Computed values

Q: What does r2SCAN meta-GGA give for NH₄AgCl₃ (P4̄m2, #115)?
A: The minimum nitrogen–hydrogen bond distance d_min is 1.03 Å, the minimum hydrogen–chlorine bond distance d_min is 2.50 Å and the minimum silver–chlorine bond distance d_min is 2.51 Å.

Q: What does r2SCAN+rVV10 give for InRbAs (C2/m, #12)?
A: The minimum indium–arsenic bond distance d_min is 2.73 Å and the minimum rubidium–arsenic bond distance d_min is 3.38 Å.

Task: estimate the r2SCAN meta-GGA result for LuAlO3 (I4/mcm).
Answer: minimum aluminum–oxygen bond distance d_min 1.84 Å and minimum lutetium–oxygen bond distance d_min 2.28 Å

Q: What does r2SCAN meta-GGA give for Fe5Rh4Pd (P4/mmm)?
A: The minimum iron–rhodium bond distance d_min is 2.58 Å and the minimum iron–palladium bond distance d_min is 2.63 Å.

Task: estimate the r2SCAN meta-GGA result for K2CuCdF6 (P4/mmm).
Answer: minimum copper–fluorine bond distance d_min 1.93 Å, minimum cadmium–fluorine bond distance d_min 2.18 Å and minimum potassium–fluorine bond distance d_min 2.91 Å

Q: What does r2SCAN meta-GGA give for Mo₃V₄Nb₂ (C2/m, #12)?
A: The minimum vanadium–molybdenum bond distance d_min is 2.65 Å, the V–V nearest-neighbor distance is 2.65 Å and the minimum niobium–molybdenum bond distance d_min is 2.68 Å.

Q: What does r2SCAN+rVV10 give for InKS₂ (C2/c, #15)?
A: The minimum indium–sulfur bond distance d_min is 2.45 Å and the minimum potassium–sulfur bond distance d_min is 3.15 Å.

Q: What does r2SCAN+U give for Ac2NiScO6 (C2/m)?
A: The minimum nickel–oxygen bond distance d_min is 1.90 Å, the minimum scandium–oxygen bond distance d_min is 2.06 Å and the minimum actinium–oxygen bond distance d_min is 2.51 Å.